Computed values

With r2SCAN, we obtain for Ir1 Na1 O6 Tl2 (space group No. 146) a total magnetic moment per atom of 0.20 μ_B/atom.
Calculations on Ag2 Cl8 Na1 Tc1 (space group No. 10) with r2SCAN+rVV10 yield a total magnetic moment per atom of 0.00 μ_B/atom.
Calculations on Ag1 Ni4 S8 (space group No. 216) with r2SCAN yield a total magnetic moment per atom of 0.05 μ_B/atom.
Calculations on Cr3 Mn4 V1 (space group No. 47) with r2SCAN yield a total magnetic moment per atom of 0.34 μ_B/atom.